Calculated properties

TM predicts that Nb10Si7 [P-31m] has a density of states within about 0.4 eV of the Fermi energy of 0.479 states/eV per atom.

PET-OMat-S (machine-learned potential) gives NaRuS2 [P-3m1] a second-order elastic constant C44 of 24.95 GPa, a Hill-averaged Poisson ratio of 0.364, a longitudinal wave velocity of the polycrystalline aggregate of 4.499 km s⁻¹, a transverse sound velocity vt of the polycrystalline aggregate of 2.082 km s⁻¹ and a θD from the mean sound velocity of 265.2 K.

SevenNet-0 (machine-learned potential) gives KB₂BiO₆ [R3̄] a second-order elastic constant C44 of 14.97 GPa, a Hill-averaged Poisson ratio of 0.254, a longitudinal wave velocity of the polycrystalline aggregate of 4.007 km s⁻¹, a transverse sound velocity vt of the polycrystalline aggregate of 2.302 km s⁻¹ and a θD from the mean sound velocity of 314.7 K.

TPSS gives B2 rhodium aluminide (+2% biaxial strain in the (110) plane) an atomic volume of 13.7 A^3/atom.

r2SCAN+D3(BJ) predicts that Pd₂Sn₃ [P6₃/mmc] has an enthalpy of formation of -0.42 eV atom⁻¹.

PBEsol+D3(BJ) gives elemental silver (-1.5% biaxial strain in the (111) plane) a density of states within about 0.2 eV of the Fermi energy of 0.251 states/eV per atom and an average Fermi velocity of 14.48 10⁵ m/s.

r²SCAN gives LaNiSn [P63/mmc] (remark: doubtful: it relaxed to a cell whose proportions differ from the given one's by over 8%) an atomic volume of 24.5 A^3/atom.

r²SCAN predicts that Tm₂PdPtAs₂ [P4̄m2] has an enthalpy of formation of -1.13 eV atom⁻¹.

HSE06 gives MgCd₂Zn₃S₆ [P3m1] (-1% biaxial strain in the (11-20) plane) a theoretical electronic band gap of 2.59 eV.

r²SCAN gives RuAg₂O₂F₄ [C2/m] (-2% biaxial strain in the (010) plane) a distance from F to its farthest first-shell neighbor of 1.978 Å and an out-of-plane strain normal to (010) of 2.014 %.

HSE06 gives Nb2Co3Cu [R-3m] (+1% biaxial strain in the (10-10) plane) a theoretical electronic band gap of 0.00 eV.

MACE-MPA-0 (machine-learned potential) gives α-boric oxide [P3₁21] (started as P31) a structural energy difference relative to the P3121 form of 0.00 meV per atom.

PET-OMat-S (machine-learned potential) gives YCoAl₄ [Cmcm] a modulus of rigidity (Hill average) of 56.78 GPa, a VRH-averaged elastic modulus E of 140.8 GPa, a Hill-averaged Poisson ratio of 0.240, a longitudinal wave velocity of the polycrystalline aggregate of 6.363 km s⁻¹, a transverse sound velocity vt of the polycrystalline aggregate of 3.720 km s⁻¹ and a θD from the mean sound velocity of 475.3 K.

HSE12 gives SrBa₃Ti₄O₁₂ [Amm2] (on the lattice of SrPb3Ti4O12) a theoretical smallest direct gap of 3.838 eV.

SevenNet-0 (machine-learned potential) gives Gd3O2F4 [I4/mmm] a modulus of rigidity (Hill average) of 43.91 GPa, a VRH-averaged elastic modulus E of 112.6 GPa, a second-order elastic constant C11 of 133.1 GPa, a second-order elastic constant C12 of 50.65 GPa, a second-order elastic constant C13 of 57.08 GPa and a second-order elastic constant C33 of 188.8 GPa.

GGA-PBEsol gives Nb5CrMn6 [Immm] an atomic volume of 13.4 A^3/atom.

PET-OMat-S (machine-learned potential) predicts that VWO₅ [Cm] has a modulus of rigidity (Hill average) of 60.45 GPa, a VRH-averaged elastic modulus E of 159.6 GPa, a Hill-averaged Poisson ratio of 0.320, a longitudinal wave velocity of the polycrystalline aggregate of 6.413 km s⁻¹, a transverse sound velocity vt of the polycrystalline aggregate of 3.298 km s⁻¹ and a θD from the mean sound velocity of 462.6 K.

mBJ gives Li₈SnGeO₈ [Amm2] a hole eff. mass (directional harmonic avg.) of 1.918 m₀.

GGA-PBEsol predicts that Fe₂Ru₅Si [Pbam] (remark: not the ground state) has a bulk modulus B of 271 GPa.

GGA-PBEsol predicts that Cu₄Se₃ [I4₁/amd] (remark: doubtful: the average over energy may be far from the value at the Fermi level itself, and can even change the other way) has a density of states within about 0.4 eV of the Fermi energy of 0.381 states/eV per atom.

GGA-PBEsol predicts that TiSiC₂ [P6₃mc] (-1.5% uniaxial strain along [11-20]) (remark: doubtful) has an average electron effective mass of 0.64 m₀.

r²SCAN gives InGa₂Sc₃N₆ [Amm2] (+2% biaxial strain in the (001) plane, other dimensions held) a hole eff. mass (directional harmonic avg.) of 0.179 m₀, an energy relative to the unstrained structure of 10.64 meV per atom and an avg. in-plane stress (+ = tension) of 6.621 GPa.

PET-OMAD-S (machine-learned potential) gives ZnHg4SeTe4 [Imm2] an enthalpy of formation of -0.19 eV atom⁻¹.

r²SCAN predicts that KAg2PCl6 [R3] (remark: doubtful: it relaxed to a cell whose proportions differ from the given one's by over 8%) has a hole eff. mass (directional harmonic avg.) of 2.515 m₀.

PET-OMat-S (machine-learned potential) gives Ti₆MnSb₂ [P6̄2m] an enthalpy of formation of -0.39 eV atom⁻¹.

r²SCAN gives Ru2VCr2N5 [R3m] (remark: doubtful) a net spin moment of 0.56 μB per atom.

r²SCAN predicts that Mg2Cd2HgTe5 [Cm] has an atomic volume of 34.7 A^3/atom.

PET-MAD-S 1.6 (machine-learned potential) predicts that SrCaCuP₂ [Cmc2₁] (remark: without LO-TO splitting) has a top zone-centre optical mode of 299 cm^-1.

r²SCAN gives Ti₂MnFeIr₂Al₂ [P4̄m2] a net spin moment of 0.12 μB per atom.

GGA-PBEsol gives double perovskite Ba₂MgMoO₆ an enthalpy of formation of -2.71 eV atom⁻¹.

EAM (force field) predicts that Ti₂Cu₃ [P4/nmm] (+2.25% shear strain between [100] and [001]) (remark: doubtful: it relaxed to a cell whose proportions differ from the given one's by over 8%) has an energy relative to the unstrained structure of 1.699 meV per atom and a shear component of the stress tensor of 1.723 GPa.

r²SCAN predicts that VWTi2C4 [R-3m] has a theoretical electronic band gap of 0.00 eV.